First-principles data

Calculations on the V_C–B complex in ZrC (Fm-3m) (nearest neighbors of B: 6 Zr) with r2SCAN+rVV10 on rescaled r2SCAN geometries (remark: not checked against measurements) yield a binding energy of interstitial B to the vacancy (positive if they attract, without zero-point energy) of 2.49 eV and a binding energy of interstitial B to the vacancy (positive if they attract, with zero-point energy from r2SCAN) of 2.51 eV. Calculations on an O atom (neighbours Zn at 1.91 Å (which has 4 O), Zn at 1.94 Å (4 O), Zn at 1.97 Å (4 O), Zn at 2.01 Å (5 O)) in amorphous In-Ga-Zn oxide (In:Ga:Zn = 1:3:2) (defect-free, quenched sample 5, 1 eV broadening, energy scale calibrated to ZnO's measured peak) with r2SCAN with a full core hole (remark: such values missed their lab check; a learned potential made the glass) yield an onset of the O K-edge absorption (where the cross-section reaches 0.25 Mb) of 532.12 eV, a centroid of the O K-edge absorption (over 528 to 548 eV) of 539.03 eV, a peak energy of the O K-edge absorption (1st of 4 peaks) of 534.8 eV, a peak energy of the O K-edge absorption (2nd of 4 peaks) of 536.9 eV, a peak energy of the O K-edge absorption (3rd of 4 peaks) of 540.4 eV and a peak energy of the O K-edge absorption (4th of 4 peaks) of 542.2 eV. With HSE06 on r2SCAN geometries, we obtain for an O atom (of a hydroxyl; neighbours Ga at 2.02 Å (which has 6 O), Zn at 2.11 Å (3 O), Zn at 2.12 Å (4 O); H at 0.983 Å; 0.98 Å from the defect) at interstitial H (charge -1; as a hydroxyl; nearest metals Zn at 2.2 Å, Zn at 2.3 Å, Ga at 2.4 Å, Ga at 2.5 Å and Zn at 2.6 Å) in amorphous Ga-Zn mixed oxide with a molar Ga-to-Zn ratio of 1:1 (remark: such values missed their lab check; a learned potential made the glass; metals trap two of the electrons; includes a lasting rearrangement of the glass; the sign means little, as η is near 1) a quadrupole coupling C_Q of ¹⁷O of 5.14 MHz and a field-gradient asymmetry η of 0.84. Calculations on H2O attack and B-N bond breaking in B(NH2)(OH)-NHB(NH2)2 (cluster representing boron nitride), in water (associative mechanism in pure water, 3 extra explicit H2O, alternative to the lowest-energy path found) with ωB97M-V/SMD//B3LYP-D4 (remark: this method missed its lab check) yield a Gibbs energy barrier at 25 °C (largest rise from the reactants or any minimum reached first) of 90.6 kJ/mol. With r2SCAN+rVV10, we obtain for the W(110)/wz-Al0.67Sc0.33N(0001)/W(110) heterostructure under short-circuit conditions (8 cation planes thick, ordered alloy with zigzag chains of the rarer cation, bcc W strained to fit the film, abrupt single-domain model, polarized from bottom to top, with one N moved from the film's outermost layer into the electrode at the top interface, one per 83 Å², neutral cell, planes counted from the interface that the polarization points away from) (remark: not checked against measurements) a density of states at the Fermi level in cation plane 1 of 0.050 per eV per cation, a density of states at the Fermi level in cation plane 2 of 0.0051 per eV per cation, a density of states at the Fermi level in cation plane 3 of 0.00073 per eV per cation, a density of states at the Fermi level in cation plane 4 of 0.00012 per eV per cation, a density of states at the Fermi level in cation plane 5 of 0.00039 per eV per cation and a density of states at the Fermi level in cation plane 6 of 0.0015 per eV per cation. With BEEF-vdW on rev-vdW-DF2 geometries, we obtain for an ordered monolayer of the alcohol C18H38O (R-OH → RO* + H*, R = octadecyl, H* on a surface anion) on clean wz-ZnO(10-10) surface (remark: this kind of calculation missed its lab check; at one density or more, protons moved, so the layer isn't quite the equation's product) a packing density with the lowest energy per molecule (out of 2.98, 3.98 and 4.47) of 3.98 molecules/nm². With PBEsol on r2SCAN geometries, we obtain for a Na_Si center in RuSi (Pm-3m) (chemical-potential range limited by precipitation of the pure elements or by vacancies forming spontaneously, without other compounds as competing phases) (remark: not checked against measurements; may not be converged with the cell's size) a solution energy (Ru-rich, Na from bulk Na) of 0.87 eV and a solution energy (Si-rich, Na from bulk Na) of 1.79 eV. With RPBE//rev-vdW-DF2, we obtain for surface-bound SiFN(CH3)2 on silicon-terminated Mo5Si3(110) (remark: the same calculation in rev-vdW-DF2 missed its lab check) a formation energy (against CH4(g), NH3(g), SiH4(g), HF(g) and H2(g)) of 0.54 eV.